Computed values

compound & symmetry & system & theory & net spin magnetization integrated over the cell [Bohr magnetons] & largest atomic spin magnetic moment [Bohr magnetons] \\
\hline
K$_3$AuSe$_2$ & No. 167 & neutral K-site vacancy, 24-atom supercell & rMS-RPBEl & 1.002 & 0.083 \\